Computed values

formula  space group  functional  theoretical E_gap [eV]
I2In  P-3m1, #164  r2SCAN+rVV10  0.00